First-principles data

1. Nb5Mo4Al (P4/mmm): r2SCAN absorption cross section per unit volume of a small sphere in water from 400 to 700 nm 11 μm²/μm³, absorption cross section per unit volume of a small sphere in water from 700 to 1350 nm 3.3 μm²/μm³
2. Rb2WS4 (Pnma, orthorhombic): r2SCAN+rVV10 modulus of rigidity (G) 10.7 GPa, modulus of elasticity 26.9 GPa, Poisson ratio (ν) 0.26, calculated density 3.85 g/cm³, inverse volume compressibility 18.9 GPa, universal elastic anisotropy index 0.24
3. ScRu3B4 (Cmcm, orthorhombic): r2SCAN imaginary part of the interband dielectric function at 0.5 eV 5.3, imaginary part of the interband dielectric function at 0.75 eV 4.3, imaginary part of the interband dielectric function at 1 eV 12, imaginary part of the interband dielectric function at 1.25 eV 14, imaginary part of the interband dielectric function at 1.5 eV 17, imaginary part of the interband dielectric function at 2 eV 23
4. La5Al (Cmmm, orthorhombic): r2SCAN width of the energy range where the principal components of Re ε differ in sign 0.00 eV, mean imaginary part of the interband dielectric function from 800 to 2500 nm 62
5. La3YSe4 (Cmmm, orthorhombic): r2SCAN+rVV10 ρλ along the worst axis 13.9 ×10⁻¹⁶ Ω m²
6. Eu2AgTe4 (P-4m2): r2SCAN+rVV10 plasma energy 4.04 eV, rms band velocity at the Fermi level 4.79 ×10⁵ m/s, ρ_0 × λ 24.5 ×10⁻¹⁶ Ω m², minimum plasma frequency 0.71 eV, ħω_p (max) 4.93 eV, ρ_0λ along the best axis 17.3 ×10⁻¹⁶ Ω m²
7. La2Au2SnGe (P3m1, trigonal): r2SCAN V_zz at the Sn nucleus -1.21 ×10²¹ V/m², (V_xx − V_yy)/V_zz at the Sn site 0.00, V_zz at the Ge nucleus -4.53 ×10²¹ V/m², (V_xx − V_yy)/V_zz at the Ge site 0.00, absolute value of the nuclear quadrupole coupling constant of germanium 21.5 MHz, highest NQR transition frequency for Ge 3.58 MHz
8. Ba7BiTe5 (Cmcm): r2SCAN+rVV10 Te 5s orbital occupancy per atom 1.9, occupied Te 5s band center relative to the Fermi level -11.40 eV, Te 5p orbital occupancy per atom 5.4, occupied Te 5p band center relative to the Fermi level -3.11 eV
9. Sc2Rh5B2As (P4/mbm, tetragonal): r2SCAN reflectivity for light of wavelength 450 nm 48 %, reflectivity for light of wavelength 550 nm 51 %, reflectivity for light of wavelength 633 nm 51 %, reflectivity for light of wavelength 650 nm 51 %
10. CH3N4NaO2 (P2_1/c, monoclinic): r2SCAN+rVV10 calculated minimum vertical gap between the valence and conduction bands 4.21 eV
11. CsTlNpBr6 (P-31c): r2SCAN+U hull distance 55 meV/atom, calculated density 4.64 g/cm³
12. LaTe (P6_3/mmc, hexagonal): r2SCAN+rVV10 ρλ along the worst axis 36.5 ×10⁻¹⁶ Ω m²
13. Li3AuO2 (P4_2/mnm, tetragonal): r2SCAN electron DOS effective mass 2.9 mₑ, conduction band effective density of states N_c at room temperature 1.3e+20 per cm³, spacing of the two lowest CBs 0.00 eV, effective mass (holes) 3.1 mₑ, hole density-of-states effective mass 4.3 mₑ, effective valence band density of states (300 K) 2.3e+20 per cm³
14. KNa2CuO2 (I4mm, tetragonal): r2SCAN hole effective mass in the ab plane 9.8 mₑ, hole eff. mass (c direction) 1.8 mₑ
15. SrY2F8 (C2, monoclinic): r2SCAN effective mass of holes in a direction inclined at 25° to [101] 1.6 mₑ, effective hole mass parallel to b 15 mₑ
16. KAl3Ge2O9 (P63/mmc): r2SCAN electron DOS effective mass 0.47 mₑ, conduction band effective density of states N_c at room temperature 8e+18 per cm³, spacing of the two lowest CBs 0.79 eV, effective mass (holes) 5.5 mₑ, hole density-of-states effective mass 15 mₑ, effective valence band density of states (300 K) 1.5e+21 per cm³
17. Rb(O2)2 (Cmce): r2SCAN ⟨V_Bader⟩(Rb) 25.1 Å^3, ⟨V_Bader⟩(O) 15.9 Å^3
18. Ba4LuPt3O12 (C2/m, monoclinic): r2SCAN density of states at the Fermi energy including spin-orbit interaction 0.45 per eV per atom
19. Y2Co2Al (C2/c, monoclinic): r2SCAN log-log slope of magnetic moment versus volume 4.13, inverse volume compressibility 80.9 GPa
20. CaCr4O8 (R-3m): r2SCAN+U ρλ along the worst axis 995 ×10⁻¹⁶ Ω m², transport spin polarization 100 %
21. C24H40CoN2Si2 (P-1, triclinic): HSE06 calculated minimum vertical gap between the valence and conduction bands 2.32 eV
22. TlIn5Br6 (C2/m): r2SCAN+rVV10 Tl 6s orbital occupancy per atom 2.0, barycentre of the filled part of the Tl 6s band referenced to the valence band edge E_v -4.87 eV, Tl 6p orbital occupancy per atom 0.8, In 5s orbital occupancy per atom 1.9, barycentre of the filled part of the In 5s band referenced to the valence band edge E_v -3.12 eV, In 5p orbital occupancy per atom 0.8
23. C16H18ClNO3 (P2_1, monoclinic): r2SCAN+rVV10 ⟨V_Bader⟩(C) 10.1 Å^3, ⟨V_Bader⟩(H) 5.6 Å^3, ⟨V_Bader⟩(O) 16.0 Å^3, ⟨V_Bader⟩(N) 13.3 Å^3, ⟨V_Bader⟩(Cl) 32.5 Å^3
24. ZrTa2Mo (Immm, orthorhombic): r2SCAN CIELAB lightness 77, CIELAB a* 4, color parameter b* 2, chroma (C*_ab) 4